Calculated properties

Formula & Case & Theory & Density of states N(E) averaged over approximately E$_F$ ± 0.2 eV [states/eV per atom] \\
\hline
Sc2RuSn & (110) film, about 9 Å thick (on the ordered crystal's own axes) & DFT (PBEsol) & 0.841 \\